DFT results

PBEsol predicts that Al_{Si} in Ge1 Si1 W1 (space group #107) (1 in 9) has a unit-cell edge length a of 3.256 Å, a c lattice constant of 8.033 Å, an average distance from the impurity site to the 10 nearest atoms of 2.681 Å and a volume change per atom of 0.502 %. PBE gives a neutral O vacancy in wurtzite MgO (space group P63mc) (36-atom cell, Mg-rich) (remark: doubtful: it includes the strain energy of another functional's geometry) a formation energy of 0.86 eV. PBEsol gives Si substituting for P (site 2 of 2) in Ga3P2As (space group P3m1) (1 in 8) a calculated largest eigenvalue gap in the neighborhood of the Fermi level of 1.034 eV and a calculated energy gap between occupied and unoccupied states of 0.000 eV. PBEsol gives Ag2 Al1 Cu2 (11-20) (space group #160) (8.4 Å film) an average nearest-neighbor distance ⟨d_NN⟩ of 2.530 Å, a film thickness measured between the outermost atomic centers of 7.315 Å and a minimum nearest-neighbour distance of 2.399 Å. PBE predicts that Au1 Pt1 (10-10) (space group #166) (6.6 Å film) has an electron work function of 5.52 eV. PBEsol predicts that Co2 Fe3 Ni1 (100) (space group #65) (5.7 Å film) has an electron work function of 4.92 eV. r2SCAN+SOC gives Ag1 Al2 Cu1 (11-20) (space group #187) (4.3 Å film) a calculated band gap E_g of 0.00 eV. r2SCAN predicts that epsilon-FeSi-type NiSi has a unit-cell edge length a of 4.464 Å. SevenNet-0 (machine-learned potential) gives Vac_{Ti}× (next to 3 Hf and 9 Ti) in Hf1 Ti2 (space group #164) (24-atom cell, Ti-rich) a formation energy of 1.92 eV. PBE gives the (11-20) surface of ScAlO3 (space group R3c) (10.2 Å film) an E_vac − E_VBM of 6.65 eV. RPBE+D3 gives Hg_{In} in Ga2 In1 N3 (space group #156) (1 in 4) (remark: doubtful: it includes the strain energy of another functional's geometry) a substitution energy E_sub of 3.11 eV. PBEsol gives N3 Sc2 Y1 (110) (space group #139) (9.3 Å film) an electronic DOS in a window of about ±0.2 eV centered on the Fermi energy of 0.016 states/eV per atom. r2SCAN gives C14 Mg2Y (10-10) (10.4 Å film) an electron work function of 3.42 eV. PBEsol gives Zn_{Si} in Mo3 Si2 Zr3 (space group #155) (under -2% of biaxial strain in the (0001) plane ({111} on the underlying cubic axes), 25% Zn) a unit-cell edge length a of 7.100 Å, a c lattice constant of 8.998 Å, an average distance from the impurity site to the 12 nearest atoms of 2.890 Å and a volume change per atom of 0.825 %. SevenNet-0 (machine-learned potential) gives Ba1 Bi2 Pd2 (space group #123) a volume per atom of 28.8 Å³/atom. PBE+D4 predicts that Al1 Cu1 (010) (space group #11) (8.1 Å film) has an electron work function of 4.19 eV.